Calculated properties

| Formula | Space group | System | Theory | Remark | Energy of formation [eV] |
|---|---|---|---|---|---|
| rhombohedral Hf₂TaAlC₃ | R3m | neutral aluminum vacancy (VAl), 28-atom host supercell, chemical potentials taken from the elemental phases | MS-PBEl | doubtful: it includes the strain energy of another functional's geometry | 3.99 |
| triclinic LaYTiO₅ | P1 | neutral titanium vacancy (VTi), 32-atom host supercell, chemical potentials taken from the elemental phases | GGA-PBEsol | doubtful: it relaxed to a cell whose proportions differ from the given one's by over 8% | 15.20 |
| monoclinic Ge₃BiGaTe₆ | Cm | neutral copper in an interstitial position (Cuᵢ), 33-atom host supercell, chemical potentials taken from the elemental phases | HSE06 | doubtful: it includes the strain energy of another functional's geometry | 0.26 |
| TiCo5Al4 | P4/mmm | neutral Ti-on-Al antisite (next to 5 Al, 8 Co and 1 Ti), 40-atom cell, from the pure elements | N12 | doubtful: it includes the strain energy of another functional's geometry | 0.57 |
| tetragonal Ti₁₂NiAl₃ | P4/mmm | neutral aluminum vacancy (VAl) (site 2 of 2), 32-atom host supercell, chemical potentials taken from the elemental phases | PET-OMAD-S (machine-learned potential) | - | 2.31 |
| tetragonal MgLa₂Cu₂ | P4/mbm | neutral copper vacancy (VCu), 30-atom host supercell, chemical potentials taken from the elemental phases | GGA-PBEsol | - | 0.60 |
| rhombohedral Ag₃SbSe₃ | R3̄ | neutral helium in an interstitial position (Heᵢ), 28-atom host supercell, chemical potentials taken from the elemental phases | r²SCAN | - | 0.21 |
| trigonal BiSb₂Te₃ | P3̄m1 | neutral tellurium vacancy (VTe) (next to 3 Sb), 48-atom host supercell, chemical potentials taken from the elemental phases | rVV10 | - | 1.75 |
| WTi8CrC10 | C2/m | neutral W-on-Ti antisite (site 2 of 4), 40-atom cell, from the pure elements | r²SCAN | - | 1.36 |
| orthorhombic Si₄Ge₃Sn | Cmm2 | neutral germanium vacancy (VGe) (next to 1 Ge, 2 Si and 1 Sn), 32-atom host supercell, chemical potentials taken from the elemental phases | rev-vdW-DF2 | doubtful: it includes the strain energy of another functional's geometry | 1.77 |
| tetragonal La₂Ir₃NiP₄ | P4̄m2 | neutral phosphorus vacancy (VP) (site 1 of 3), 40-atom host supercell, chemical potentials taken from the elemental phases | GGA-PBEsol | - | 2.46 |
| rhombohedral Hf₃Zr₂C₄N | R3̄m | neutral carbon vacancy (VC) (next to 6 Hf), 30-atom host supercell, chemical potentials taken from the elemental phases | rMS-RPBEl | doubtful: it includes the strain energy of another functional's geometry | 1.27 |
| hexagonal Ti₆CSb₂ | P6̄2m | neutral nitrogen in an interstitial position (Nᵢ), 27-atom host supercell, chemical potentials taken from the elemental phases | r2SCAN+SOC | doubtful: it includes the strain energy of another functional's geometry | -1.82 |
| triclinic HfTa₂Nb₅N₈ | P1 | neutral nitrogen vacancy (VN) (site 7 of 8), 32-atom host supercell, chemical potentials taken from the elemental phases | r2SCAN+SOC | doubtful: it includes the strain energy of another functional's geometry | 3.29 |
| rhombohedral Ti₃Nb₂Al₂C₃ | R3̄m | neutral titanium-on-aluminum antisite (TiAl), 40-atom host supercell, chemical potentials taken from the elemental phases | PET-OMat-S (machine-learned potential) | - | 0.92 |
| orthorhombic SrBiAs | Cmcm | neutral strontium vacancy (VSr), 30-atom host supercell, chemical potentials taken from the elemental phases | r²SCAN | - | 3.68 |